Simulation summary

Task: estimate the HISS result for missing O atom with H added, near the boundary of amorphous SiO2 on amorphous InGaZnO4 (within non-crystalline InGaZnO4, 3.1 Å from interface no. 2) (remark: one site in one model; the glass itself may hold the carrier; the passivant doesn't stay bonded at the defect; an unsure charge correction; its depth differs with its charge; the same calculation in HSE06 missed its lab check).
Answer: thermodynamic transition level ε(+3/+1) relative to the valence band maximum of amorphous InGaZnO4 2.71 eV

Q: What does r²SCAN give for missing Al atom near the interface of amorphous Al2O3 with amorphous InGaZnO4 (within non-crystalline Al2O3, 1.8 Å from interface no. 1) (remark: one site in one model; one charge is only metastable; the glass itself may hold the carrier; the same calculation in HSE06 missed its lab check)?
A: The thermodynamic transition level ε(0/-1) relative to the valence band maximum of amorphous InGaZnO4 is 0.10 eV.